Ag2Hg2P2Se5S3 [P1] by r2SCAN+SOC (remark: doubtful: it includes the strain energy of another functional's geometry) => ΔH_mix relative to AgHgPS4 (Pc) and AgHgPSe4 (Pc) 2.025 meV/atom
Ag2Hg2P2Se3S5 [P1] by r2SCAN+SOC (remark: doubtful: it includes the strain energy of another functional's geometry) => ΔH_mix relative to AgHgPS4 (Pc) and AgHgPSe4 (Pc) 0.180 meV/atom